DFT results

1. ordered Cu<sub>2</sub>MgSi<sub>0.5</sub>Ge<sub>0.5</sub>S<sub>4</sub> (Pm, no. 6): AM05 theoretical minimum direct energy gap 1.234 eV
2. AgZr2Au3 (P4/mmm): PBEsol lowest zone-center optical phonon frequency (negative if imaginary) 60.07 1/cm
3. ordered Sn<sub>0.25</sub>Ge<sub>0.75</sub>S<sub>0.5</sub>Se<sub>0.5</sub> (R3m, no. 160), -1.5% equibiaxial strain in (0001): HSE06 (remark: doubtful: it relaxed to a cell whose proportions differ from the given one's by over 8%) E(ε) − E(0) 1.911 meV/atom, direction-averaged in-plane stress σ<sub>ip</sub> (positive for tension) -0.637 GPa
4. KBr<sub>2</sub> (C2/m, no. 12), +4.5% equibiaxial strain in (100): PBEsol lowest zone-center optical phonon frequency (negative if imaginary) 26.79 1/cm
5. SrCaMgTe<sub>3</sub> (C2/c, no. 15): PBEsol m<sub>h</sub>* (harmonic average over directions) 0.322 m_0, Hill shear modulus 23.60 GPa, Young's modulus (Voigt–Reuss–Hill average) 59.28 GPa, Poisson's ratio (Voigt–Reuss–Hill average) 0.256, polycrystalline P-wave velocity 3.885 km/s
6. CeCuOTe (P4/nmm, no. 129): mBEEF E<sub>form</sub> -2.03 eV/atom
7. SrGeF<sub>6</sub> (Fm-3m, no. 225), +2.4% equibiaxial strain in (111): r²SCAN+SOC E(ε) − E(0) 2.277 meV/atom, direction-averaged in-plane stress σ<sub>ip</sub> (positive for tension) 0.831 GPa
8. MgHfN<sub>2</sub> (I4<sub>1</sub>/amd, no. 141): r2SCAN E<sub>form</sub> -1.68 eV/atom